[a learned potential, harmonic, on a structure that the potential relaxed and DFT didn't] HfZr2TiPt3Au [Cm]: lowest Γ-point optical phonon frequency from a machine-learned potential (negative if imaginary) = -30 cm^-1, maximum phonon frequency at Γ from a machine-learned interatomic potential (no NAC) = 235 cm^-1, minimum phonon frequency over cell-doubling q-points with a machine-learned interatomic potential (negative values denote imaginary frequencies) = -29 cm^-1, imaginary soft-mode frequency from an ML potential (most negative value, 0 if none) = -31 cm^-1, highest phonon frequency from a machine-learned interatomic potential = 247 cm^-1